DFT-PBE run on MoSeTe, two-dimensional crystal, +1% in-plane biaxial strain finished: computed E_gap = 1.19 eV
DFT-PBE run on S2Se2SnW (P3m1) finished: electronic density of states near the Fermi level (within about 0.2 eV) = 0.228 states/eV per atom